First-principles data

At the r²SCAN level, NaBa4Al2B8O18Cl3 [P4_2nm, No. 102] (remark: without LO-TO splitting) shows an ω_max(Γ) of 1455 cm-1.